First-principles data

CoSi2 (space group Fm-3m, #225), defect pair of a tungsten interstitial defect and a vacant cobalt site, in a hole beside the vacant site / LAK + defect scattering theory (remark: not checked against measurements) / residual resistivity increase per at.% of defects, dilute limit 24.2 μΩ cm per at.%